{"formula": "FrAlF₄·2H₂O", "sg": "C2/c", "xc": "r2SCAN", "CBM effective mass [m0]": 0.47}
{"formula": "I₅LiSrTl₂", "sg": "Cmc2₁", "xc": "r²SCAN+rVV10", "average QTAIM atomic volume of Li [Å³]": 4.1, "average QTAIM atomic volume of Tl [Å³]": 33.1, "average QTAIM atomic volume of Sr [Å³]": 20.3, "average QTAIM atomic volume of I [Å³]": 50.9}
{"formula": "Ga₂Mg₆Rh", "sg": "P-62m", "xc": "r2SCAN", "imaginary part of the interband dielectric function at 0.5 eV": 103, "imaginary part of the interband dielectric function at 0.75 eV": 81, "imaginary part of the interband dielectric function at 1 eV": 55, "imaginary part of the interband dielectric function at 1.25 eV": 29, "imaginary part of the interband dielectric function at 1.5 eV": 29, "imaginary part of the interband dielectric function at 2 eV": 25}
{"formula": "SrRh2Ga3", "sg": "P6/mmm", "xc": "r2SCAN", "optical dielectric constant (real part, 633 nm)": 0.40, "ε″(633 nm)": 8.7}
{"formula": "NiRu₂", "sg": "Cmcm", "xc": "r2SCAN", "absolute value of eQV_zz/h at the ruthenium nucleus [MHz]": 22.0, "highest-frequency Ru NQR line [MHz]": 6.57}
{"formula": "Mn₂O₈PaY", "sg": "C2", "xc": "r²SCAN+U", "DOS effective mass md* of the conduction band [m0]": 1.9, "300 K effective density of conduction-band states NC [cm^-3]": 6.4e+19, "splitting between the lowest CB and the next like-spin CB [eV]": 0.24, "energy separation to the opposite-spin conduction band minimum [eV]": 1.18, "effective mass (holes) [m0]": 3.2, "mh* (DOS) [m0]": 2.9}
{"formula": "AgCaF₆Tl", "sg": "P4₂nm", "xc": "HSE06", "computed min. direct gap [eV]": 2.83, "bandgap calculated with spin–orbit coupling (SOC) [eV]": 2.60, "computed Eg^dir (with SOC) [eV]": 2.76}
{"formula": "NiO₄W", "sg": "C2/m", "xc": "r²SCAN+U", "net spin moment [μB/atom]": 0.3}